Calculated properties

Calculations on Cl on C's site in 3C-SiC (space group F-43m) (net spin 1 μB at charge +2 and 0 μB at charge +1) with DD-r2SCAN yield an E(2+/+) - E<sub>VBM</sub> of 1.99 eV and an E<sub>CBM</sub> - E(2+/+) of 0.61 eV. Calculations on La on Hf's site next to Y on Zr's site in HfZrO4 (space group Pc) (an ordered alloy, in its lowest form at each charge) with hybrid DFT (HSE06) (remark: the pair may not be bound; not checked against measurements) yield an E(0/2-) - E<sub>VBM</sub> of 1.08 eV, a linear pressure coefficient of ε(0/-2) − E<sub>VBM</sub> of 3 meV/GPa and a pressure coefficient of the (0/-2) transition level relative to the conduction band, as depth below the CBM of 8 meV/GPa.